First-principles data

clean Cu(111), surface Cu atom (bonded to 9 Cu, and to Cl of the adsorbate; 0.1 Å above the adsorbate-free surface's top heavy atom; one of 4 alike) beside reacted MoOCl4 (split into Cl3MoO (on Cu) and Cl (on Cu)), adsorbate coverage of 1.14 per nm² | RPBE ΔSCF on r2SCAN+rVV10 geometries (remark: its lab check passed, but had no case like this; other products may be lower) | core-level Cu 2p3/2 binding energy (from the Fermi level, calibrated to one measured line): 932.53 eV | core-level Cu 2p3/2 binding-energy shift (relative to the substrate's own line): -0.28 eV